When Cr migration by the interstitial mechanism in zinc-blende GaAs (space group F-43m) (path: the lowest for long-range travel, charge +1) is calculated with DFT (PBEsol), the migration energy barrier is 0.46 eV.

When gaseous SnMe3I (name: iodotrimethyltin) is calculated with binary-encounter-Bethe (BEB) theory on G0W0 levels//ωB97X-D3(BJ) (remark: this method missed its lab check), the maximum total ionisation cross section by electron impact is 19.6 Å².

We ran DLPNO-CCSD(T)/CBS//B3LYP-D4 plus ωB97M-V/SMD solvation on the aqueous cleavage of the Si-N bond of Si(NH2)2(OH)-NHSiH3 (a cluster model of silicon nitride) by F⁻ (1 further explicit water, etchant at 1 mol/L, associative path) (remark: this method missed its lab check; with so few waters the separated reactants lie too high, so the etchant seems too reactive) and found that its G_rel of the reactant complex (RC) at 25 °C, with the infinitely separated reactants set to zero is -2.0 kJ mol⁻¹, its free energy of the Si–F bond-forming transition state TS1 relative to the isolated reactants at 25 °C is 23.8 kJ mol⁻¹, its relative Gibbs energy of intermediate 1 (adduct, 25 °C, separated reactants = 0) is 4.2 kJ mol⁻¹, its Gibbs free energy of the second transition state (H transfer) relative to the separated reactants at 25 °C is 44.7 kJ mol⁻¹, its Gibbs free energy change from the separated reactants to the second intermediate, an adduct, at 25 °C is 45.1 kJ mol⁻¹ and its Gibbs free energy of the product complex relative to the separated reactants at 25 °C is -12.8 kJ mol⁻¹.

When B on C's site next to a vacancy of Si in 4H-SiC (space group P63mc) (on the hexagonal site of C and the quasi-cubic site of Si, net spin 1 μB at charge -2 and 0 μB at charge -3) is calculated with r2SCAN meta-GGA (remark: the same atoms are lower as another defect; this method missed its lab check), the (2−/3−) charge transition level above the VBM is 2.30 eV and the (2−/3−) charge transition level below the CBM is 0.31 eV.

We ran rev-vdW-DF2 on r2SCAN+rVV10 geometries on the reaction Ge-Ge + NH3 → Ge-NH2 + H-Ge of one molecule with one Ge-Ge bond in glassy GeSe (site-averaged over 3 representative bonds) (remark: barely checked against measurements; a learned potential made the glass; probably about 0.2 eV too low, to judge by coupled cluster on molecules; many such bonds gave no path; at some sites the attacked bond doesn't fully break; at some sites it includes a lasting rearrangement of the glass) and found that its TS energy (relative to the isolated molecule and bare glass) is 2.27 eV.

We ran DD-RSH-CAM on Mo at the Zn position (Mo_{Zn}) in zinc-blende ZnS and found that its distance between Mo and its nearest neighbor S in the -1 charge state is 2.44 Å and its Δr(Mo) from the lattice site, q = -1 is 0.19 Å.

We ran r2SCAN ΔSCF on r2SCAN+rVV10 geometries on a surface Ta atom (bonded to 10 Ta, and to Cl of the adsorbate; 0.1 Å above the adsorbate-free surface's top heavy atom; one of 6 alike) beside reacted SiCl4 (split into ClSi (on Ta) and 3 × Cl (on Ta)) on clean Ta(110) (coverage 0.81 × 10¹⁴ cm⁻²) (remark: its lab check passed, but had no case like this; other products may be lower) and found that its EB(Ta 4f7/2) (EF = 0, calibrated to one experimental line) is 22.03 eV, its ΔBE(Ta 4f7/2) vs. the substrate peak is 0.46 eV, its Ta 4f7/2 CLS in the initial-state approximation, relative to the substrate peak is 0.53 eV and its final-state contribution to the Ta 4f7/2 core-level shift relative to the substrate peak is -0.07 eV.

We ran RPBE ΔSCF on r2SCAN+rVV10 geometries on a surface Rh atom (bonded to 9 Rh, and to C of the adsorbate; 0.1 Å above the adsorbate-free surface's top heavy atom; one of 2 alike) beside the adsorbed product of the step Ni(CO)4 → Ni(CO)3* + CO* on bare Rh(111) (coverage 1.01 per nm²) (remark: its lab check passed, but had no case like this; the product may have lower forms) and found that its EB(Rh 3d5/2) (EF = 0, calibrated to one experimental line) is 306.91 eV and its ΔBE(Rh 3d5/2) vs. the substrate peak is -0.31 eV.

We ran HSE06 hybrid DFT on N on Si's site with added H near the interface of nitrided SiO2 on Si(001) (7.6 Å into the Si from interface 1) (remark: one site in one model; one charge is only metastable; the passivant doesn't stay bonded at the defect; this method missed its lab check) and found that its trap energy ET − EV for the +1/0 transition, referenced to the Si valence band is -0.34 eV.

We ran r2SCAN meta-GGA on cubic BN (F-43m) containing 1.3×10²¹ cm⁻³ substitutional O on N sites (1.56% site fraction) (periodically doped with neutral impurities, r2SCAN cell parameters from before doping, excluding SOC) (remark: the same calculation in HSE06 missed its lab check) and found that its calculated change in Eg on adding as many electrons to the undoped host in jellium is -0.011 eV, its optical effective mass m*_opt of the dopant-free host with as many extra electrons and a uniform neutralizing background is 0.417 m_e and its bare plasma frequency ωp of the dopant-free host with equally many electrons in jellium is 2.10 eV.

When a surface Ga atom (bonded to 3 N, and to C of the adsorbate; 0.1 Å above the adsorbate-free surface's top heavy atom; one of 2 alike) beside intact adsorbed hexafluorobutadiene on clean GaN(10-10) surface (coverage 1.01 × 10¹⁴ cm⁻²) is calculated with r2SCAN ΔSCF on r2SCAN+rVV10 geometries (remark: its lab check passed, but had no case like this), the ΔBE(Ga 2p3/2) vs. the substrate peak is 0.28 eV, the Ga 2p3/2 CLS in the initial-state approximation, relative to the substrate peak is 0.27 eV and the final-state contribution to the Ga 2p3/2 core-level shift relative to the substrate peak is 0.01 eV.

We ran harmonic transition-state theory on r2SCAN+rVV10//rev-vdW-DF2 on the reaction Ni(CH2CHCH2)(Cp)* → Ni(Cp)* + CH2CHCH2* on Ni/Si-terminated NiSi(111) precovered with 1.9 (Cp) per nm² (A = 1.54 nm²) (remark: the same calculation in rev-vdW-DF2 missed its lab check on clean surfaces' barriers; DFT didn't follow the whole path; may be too fast, as any rise to the separated fragments isn't counted) and found that its log10(kf/s⁻¹) at 200 °C is 9.3, its log10(kf/s⁻¹) at 300 °C is 10.0, its log10(kf/s⁻¹) at 400 °C is 10.5 and its log10(reaction probability per collision from the gas) at 300 °C, site blocking by the layer ignored is 0.0.

We ran ωB97M-V/SMD//B3LYP-D4 on Si–N bond cleavage by aqueous H2PO4⁻ in the silicon nitride cluster model SiH(OH)2-NHSiH3 (associative pathway, 3 additional explicit waters, etchant concentration 1 mol/L) (remark: this method missed its lab check; ωB97M-V's Si-N barriers are far below those from measured etch rates) and found that its Gibbs energy of activation at 25 °C taken as the largest increase from the reactants or any preceding minimum is 58.0 kJ mol⁻¹, its log10 k (Eyring, per bond, k in s⁻¹, 25 °C, 1 M etchant) is 2.6 and its log_10 of the per-bond second-order Eyring rate constant (M⁻¹ s⁻¹) at 25 °C in the dilute limit is 2.6.

We ran ωB97M-V/SMD//B3LYP-D4 with 12 explicit outer waters on the acid dissociation [Sr(SO4)(H2O)7] ⇌ [Sr(SO4)(OH)(H2O)5]⁻ + H2O + H⁺ in aqueous solution (ligand, in any protonation state: sulfate) (remark: this method missed its lab check; the method's mean absolute error on like measurements is 1.6 log units) and found that its negative base-10 logarithm of the acid dissociation constant at 25 °C is 15.0 and its ΔG° of reaction at 25 °C is 85.4 kJ mol⁻¹.

When interstitial Ti in ZrSiO4 (space group I41/amd) is calculated with r2SCAN meta-GGA (remark: the spin is unsure; a lower state may be missing), the local magnetic moment on the Ti atom in charge state +2, within its PAW sphere is 1.29 Bohr magnetons, the local magnetic moment on the Ti atom in charge state -1, within its PAW sphere is 0.65 Bohr magnetons and the local magnetic moment on the Ti atom in charge state -2, within its PAW sphere is 1.05 Bohr magnetons.

When a vacancy–N defect pair (V_{S}–N_{S}) in 2H-WS2 (space group No. 194) (2H polytype, at the measured lattice, charge -1, C1 symmetry, atom: the defect's N, with 3 W as neighbours) is calculated with r2SCAN meta-GGA, the largest principal self-force constant with all other atoms frozen is 18.8 eV/Å², the on-site force constant along the intermediate principal axis (all other atoms fixed) is 18.2 eV/Å² and the on-site force constant along the softest direction (all other atoms fixed) is 14.9 eV/Å².

We ran HSE06 hybrid DFT on C on Si's site near the interface of Al2O3 on 4H-SiC(0001) (3.4 Å into the 4H-SiC from interface 1, the Si face, (0001), of 4H-SiC against Al2O3, at a site bonded to 4 C) (remark: one site in one model) and found that its total spin magnetisation in charge state 0 is 0.00 Bohr magnetons, its distance from the C atom to its nearest bonded neighbour, C, charge state 0 is 1.660 Å and its intrinsic atomic orbital charge, C atom, q = 0 is 0.10 e.

When an O atom (bonded to 1 In and 2 Ga at 1.85 to 2.11 Å) (the higher in coupling of 2 such) in a-InGaO (In:Ga = 1:2) (pristine, quenched model 5) is calculated with LAK on r2SCAN geometries (remark: such values missed their lab check; a learned potential made the glass), the ¹⁷O QCC (C_Q) is 5.48 MHz.

When Si at an Ru site in a-Ru72B28 (mean across local environments, one per site) is calculated with r2SCAN meta-GGA (remark: not checked against measurements; a learned potential made the glass; some hops end in hardly any well; other atoms move most in some hops; sites were chosen for an easy hop of the host's atom), the barrier to jump into a neighbouring Ru vacancy is 0.85 eV.

When the reaction 9 Cu(P(CH3)3)Cp(g) + 15/2 [AlH(CH3)2]2(g) → Cu9Al4(s) + 3 Al(CH3)2Cp(g) + 8 Al(CH3)3(g) + 6 CpH(g) + 9 P(CH3)3(g) + 9/2 H2(g) is calculated with RPBE//rev-vdW-DF2 (remark: this method missed its lab check, putting depositions too far uphill), the ZPE-uncorrected reaction energy (electronic energies only) is -2.29 eV, the ΔrG at 200 °C, pi = 1 bar for every gas is -12.01 eV, the ΔrG at 300 °C, pi = 1 bar for every gas is -13.90 eV and the ΔrG at 400 °C, pi = 1 bar for every gas is -15.76 eV.

We ran LAK with a full core hole on r2SCAN geometries on an O atom (neighbours Zn at 1.95 Å (which has 4 O), In at 2.06 Å (6 O), In at 2.08 Å (5 O)) in amorphous phase of In-Ga-Zn-O with 3:1:2 cation stoichiometry (non-defective cell, melt-quench realization 7, spectrum broadened by 1 eV, photon energies calibrated using the experimental ZnO peak) (remark: not checked against measurements; a learned potential made the glass) and found that its O K-edge σ_abs at peak 1 of 4 is 0.84 Mb, its X-ray absorption cross-section σ at the 2nd of 4 O K-edge peaks is 0.67 Mb, its absolute height of the 3rd of 4 oxygen K-edge absorption peaks is 0.58 Mb and its O K-edge absorption cross section at the 4th of 4 peaks is 0.42 Mb.

We ran rev-vdW-DF2 on the band of the antisymmetric N-H stretch of weakly hydrogen-bonded NH2 bonded to Hf and Si (the higher in wavenumber of 2 such; one mode per cell) at the reacting site after the step N-H* + N-HfCl3* → (N)2HfCl2* + HCl (earlier: HfCl4 binds at N-H and loses Cl as HCl) on β-Si3N4(0001) functionalized with NH2 at 6.0/nm² and NH at 6.0/nm² (simulation cell of 1.5 nm²) (remark: the product may have lower forms) and found that its average length of the stretching bonds is 1.023 Å.

When Ar at an interstitial site (Ar_{i}) in tetragonal ordered Ga0.5Al0.5Sb (space group No. 115) (alloy with ordered site occupancies) is calculated with DD-RSH-CAM (remark: a lower state may be missing; this method missed its lab check), the only stable charge state q is 0.00 e.

When an ordered substitutional alloy with B occupying 1/8 of the N sites in TiN (space group No. 225) (neutral Ti8N7B cell of symmetry Fm-3m, in tension along [100], other stresses relaxed) is calculated with RPBE, the tensile Cauchy stress σ at a strain of 1% is 4.29 GPa, the tensile Cauchy stress σ at a strain of 2.5% is 9.84 GPa, the tensile Cauchy stress σ at a strain of 5% is 17.0 GPa, the tensile Cauchy stress σ at a strain of 7.5% is 21.9 GPa, the tensile Cauchy stress σ at a strain of 10% is 24.7 GPa and the tensile Cauchy stress σ at a strain of 12.5% is 25.8 GPa.

We ran DFT (PBEsol) on diffusion of the pair of substitutional P and a vacancy on Ru sites along the Σ3 (112)[1-10] symmetric tilt grain boundary in CsCl-type RuAl (remark: not checked against measurements; the defect's lowest form includes an antisite, and might come apart; a path might leave an antisite behind) and found that its migration activation energy Ea,m parallel to [1-10] is 2.48 eV and its migration activation energy Ea,m parallel to [11-1] is 3.38 eV.

We ran HSE06 hybrid DFT on Sn at the Al position (Sn_{Al}) in alpha-Al2O3 (space group No. 167) (total spin moment of 1 μB in the 0 charge state and 0 μB in the -1 charge state) (remark: one charge is never the lowest (negative U); such barriers missed their lab check, and real ones can be far lower) and found that its classical electron trapping barrier from configuration-coordinate potential energy curves, defect charge 0 before capture is 0.13 eV and its electron capture barrier from Marcus theory (initial charge state 0) is 0.12 eV.

We ran ωB97X-D3(BJ) on the pre-reaction complex of the gas-phase protolysis BBr3 + CH3SH → BBr2SCH3 + HBr (singlet state) and found that its entropy with respect to the infinitely separated reactants (298 K, 1 bar) is -157.4 J/(mol K) and its Hirshfeld fragment charge (first reactant) is -0.41 e.

When Al substituting for W at the (112)[1-10] symmetric tilt grain boundary in C11b WSi2 (one solute atom per 0.82 nm²) is calculated with RPBE (remark: not checked against measurements), the segregation energy at the most stable site, relative to a substitutional site in bulk WSi2 (negative = favorable segregation) is -1.29 eV.

When a surface O atom (bonded to Ir, and to C of the adsorbate; 0.7 Å above the adsorbate-free surface's top heavy atom) beside reacted Co(CO)3(NO) (split into C2CoNO3 (on Ir) and CO (on Ir and O)) on p(2×2)-O/Ir(111) (0.25 ML, fcc hollow) (coverage 0.98 × 10¹⁴ cm⁻²) is calculated with r2SCAN on r2SCAN+rVV10 geometries (remark: other products may be lower), the ground-state partial charge on O from Bader analysis is -1.05 e and the q_Bader(O) with the core hole (hole charge included) is -0.70 e.

We ran r2SCAN ΔSCF on r2SCAN+rVV10 geometries on a surface Ga atom (bonded to 3 O, and to O of the adsorbate; 0.2 Å below the adsorbate-free surface's top heavy atom) beside reacted MoO2Cl2 (split into ClMoO2 (on Ga and O) and Cl (on Ga)) on clean β-Ga2O3(010) surface (coverage 0.73 × 10¹⁴ cm⁻²) (remark: its lab check passed, but had no case like this; the surface is metastable, as it has a lower form; other products may be lower) and found that its ΔBE(Ga 2p3/2) vs. the substrate peak is -0.14 eV, its Ga 2p3/2 CLS in the initial-state approximation, relative to the substrate peak is -0.07 eV and its final-state contribution to the Ga 2p3/2 core-level shift relative to the substrate peak is -0.07 eV.

When boron at the Σ19 (331)[1-10] symmetric tilt grain boundary in face-centered cubic copper (A = 1.11 nm² per solute) is calculated with RPBE (remark: the same calculation in r2SCAN missed its lab check), the E_seg,min (from a bulk Cu interstitial site, negative if bound) is -1.29 eV.

When the decomposition of *CH3OH to *CH3 and *OH on CO-modified Mo(110) (CO coverage 7.1 nm⁻²) (A = 1.12 nm²) is calculated with harmonic transition-state theory on r2SCAN+rVV10//rev-vdW-DF2 (remark: the same calculation in rev-vdW-DF2 missed its lab check on clean surfaces' barriers; a lower path, on which other bonds change too, may exist; any barrier to entering the layer is left out), the log10(reaction probability per collision from the gas) at 300 °C, site blocking by the layer ignored is -2.0.